Compound & Method & Result \\
\hline
WSi$_2$N$_4$ monolayer contacted by Sb (0001) & r²SCAN+rVV10 & unrelaxed W$_{sep}$ 0.242 J m⁻²; interlayer distance 3.56 Å; WF of the contact 4.30 eV; sheet-induced vacuum level shift -0.211 eV \\
SrFI/BiClTe heterobilayer & r²SCAN+rVV10 & binding energy per unit area 9.38 meV Å⁻²; interlayer distance 3.86 Å; interface dipole Δ -0.0683 eV \\